Computed values

[DFT-r2SCAN] LuScOsAu in P4/nmm: D_calc = 13.48 g/cm³, crystal binding energy relative to isolated atoms = 5.57 eV per atom, DOS at E_F = 0.518 per eV per atom
[r2SCAN+rVV10] monoclinic Zn3HfPN5 in Cm: D_calc = 7.16 g/cm³, signed distance to the hull of all other phases (positive above) = 18 meV/atom, crystal binding energy relative to isolated atoms = 4.76 eV per atom